Computed values

crystal & symmetry & case & theory & remark & result \\
\hline
rhombohedral TiS$_2$ (titanium disulphide) & R-3m & F-on-S substitution ($\mathrm{F_{S}}$) & r²SCAN+rVV10 with HSE06 band edges & - & trap level E$_t$ − E$_v$ (+1/0) 0.65 eV; trap depth E$_c$ − E$_t$ (+1/0) 0.00 eV \\
zincblende gallium mononitride & F-43m & Zn-on-Ga substitution ($\mathrm{Zn_{Ga}}$), at the allowed chemical potentials that minimize its formation energy & r²SCAN with HSE06 band edges & further charges may be stable & formation energy (E$_F$ = E$_g$/2) 1.68 eV \\
orthorhombic LiH$_2$PO$_3$ (lithium dihydrogen phosphite) & Pna2$_1$ & (100) slab, top layer O, then Li, from the bulk band edges & r2SCAN meta-GGA & - & IP 7.48 eV \\
(100) tetragonal Ni$_3$Pt surface & P4/mmm & top layer half a plane of Ni, then NiPt & r2SCAN meta-GGA & - & E$_{surf}$ 2.14 J/m2 \\